DFT-r2SCAN predicts that a 2D form of NiTe (biaxial strain ε_∥ = +3.6%) has a N(E) within ~0.2 eV of E_F of 0.824 states/eV per atom and a mean normal membrane stress (tension positive) of 1.574 N/m.
DFT-PBE predicts that orthorhombic CMoNTi3 [No. 44] (ε_[010] = -1.5%, uniaxial) has a N(E) within ~0.2 eV of E_F of 0.548 states/eV per atom, a strain energy per atom of 3.005 meV/atom and an axial stress under uniaxial loading (tensile positive) of -4.596 GPa.
PW91 gives rocksalt LuSe a N(E) within ~0.2 eV of E_F of 0.499 states/eV per atom and an average band velocity magnitude at E_F of 8.300 10⁵ m/s.
DFT-PBE predicts that monoclinic Se2Te2Zr5 [No. 12] has a N(E) within ~0.2 eV of E_F of 0.627 states/eV per atom.
DFT (LDA) predicts that tetragonal Au [No. 139] has a N(E) within ~0.2 eV of E_F of 0.280 states/eV per atom, an average band velocity magnitude at E_F of 13.89 10⁵ m/s, a stiffness matrix element C11 of 176.3 GPa, a stiffness matrix element C12 of 180.8 GPa, a stiffness matrix element C13 of 181.3 GPa and a stiffness matrix element C33 of 262.0 GPa.
r2SCAN+rVV10 predicts that HfSnSe4 [P4/mmm] (at 1 GPa) has a N(E) within ~0.2 eV of E_F of 0.545 states/eV per atom.
rev-vdW-DF2 predicts that monoclinic Hf2N5Ti2Zr [No. 8] (+2.4% (010) biaxial strain, out-of-plane dimension fixed) has a N(E) within ~0.2 eV of E_F of 0.416 states/eV per atom.
rev-vdW-DF2 gives Ge2Ga2Te5 [R3m] (+1.5% biaxial strain in the (0001) plane, other dimensions held) (remark: doubtful) a N(E) within ~0.2 eV of E_F of 0.308 states/eV per atom.
DFT-PBEsol predicts that K2CoNiF6 [P4/mmm] (remark: doubtful: a missing or small moment may come from starting with too little spin, or none) has a N(E) within ~0.2 eV of E_F of 0.492 states/eV per atom.
DFT (LDA) predicts that tetragonal S5SbTa [No. 107] has a N(E) within ~0.2 eV of E_F of 0.430 states/eV per atom.
LDA (VWN) gives PtCoNi6 [R-3m] a N(E) within ~0.2 eV of E_F of 1.688 states/eV per atom, a spin polarization near E_F of -56.11 % and a largest atomic spin magnetic moment of 1.839 μB.
vdW-DF-cx gives B2 RuTa [No. 221] a N(E) within ~0.2 eV of E_F of 1.496 states/eV per atom.
DFT-r2SCAN predicts that cubic SiSn [No. 225] has a N(E) within ~0.2 eV of E_F of 0.512 states/eV per atom and an average band velocity magnitude at E_F of 12.93 10⁵ m/s.
DFT-PBE predicts that trigonal Al2AsGa2N3 [No. 156] (ε_[11-20] = +2%, uniaxial) has a N(E) within ~0.2 eV of E_F of 0.133 states/eV per atom, a strain energy per atom of 3.286 meV/atom and an axial stress under uniaxial loading (tensile positive) of 3.614 GPa.
LAK predicts that monoclinic GePdPt3Si3 [No. 6] has a N(E) within ~0.2 eV of E_F of 0.216 states/eV per atom.
optB88-vdW predicts that MgZnSe2 [P4/mmm] (remark: doubtful) has a N(E) within ~0.2 eV of E_F of 0.150 states/eV per atom.